DFT results

Within HSE, KCuRu2O8 in R-3 is found to have a theoretical band gap of 0.42 eV.